First-principles data

Calculations on Ag4Zn2Br3Cl5 (P-43m, no. 215) with HSE yield a theoretical lowest direct bandgap of 3.05 eV.
Calculations on dithallium oxide (Immm, no. 71) with HSE yield a theoretical lowest direct bandgap of 0.85 eV and a theoretical E_g (with SOC) of 0.62 eV.
Calculations on Si4O7S2 (C2/c, no. 15) with HSE yield a theoretical lowest direct bandgap of 3.18 eV.
Calculations on CaSc2Se4 (R-3m, no. 166) with HSE yield a theoretical lowest direct bandgap of 3.09 eV and a theoretical E_g (with SOC) of 2.17 eV.